First-principles data

compound  space group  functional  result  experimental value
AlOI (aluminium oxyiodide)  Pca21, orthorhombic  HSE  calculated least direct gap 2.80 eV  -
calcium copper arsenide CaCuAs  P63/mmc, hexagonal  HSE  calculated least direct gap 1.20 eV; density 4.91 g/cm³; energy above competing phases -130 meV/atom  -
calcium copper hydride CaCuH  Cmcm, orthorhombic  r²SCAN  density 3.56 g/cm³; energy above competing phases 157 meV/atom; cohesive energy 3.01 eV/atom; states at Fermi level 0.22 per eV per atom  -
CaPtP  I41md  GGA-PBEsol  energy of formation -1.2 eV per atom  -
VO2F (vanadium dioxyfluoride)  P21/m, monoclinic  HSE  calculated least direct gap 4.29 eV  -
NaLiB2C2N2H6  P-3m1, trigonal  HSE06, of the electrons alone, at long wavelengths  birefringence 0.169; refractive index 1.542  -
tetragonal Mo2B  I4/mcm  r²SCAN  density 9.24 g/cm³; energy above competing phases 24 meV/atom; cohesive energy 6.14 eV/atom; states at Fermi level 0.66 per eV per atom  density = 9.2 g/cm³ (tetragonal, 298 K)
intermetallic CaCuIn2  Cmcm, orthorhombic  linear response in PBEsol  electron-phonon coupling λ 0.25  -